Calculated properties

1. Bi1 Cu1 Sr1 [P6₃/mmc, #194]: r²SCAN+rVV10 volume 27.1 Å³ per atom
2. LaPt3S4 [Pm-3n]: LDA net magnetic moment 0.00 μB per atom
3. Ag1 Cd2 In1 S4 [Pmn2₁, #31]: HSE06 computed least direct gap 1.89 eV, density 4.75 g/cm³, energy above competing phases 0 meV/atom
4. Li2MnF4 [C2/c], neutral Mn vacancy: r²SCAN+U change of the net moment by a vacancy -7 μB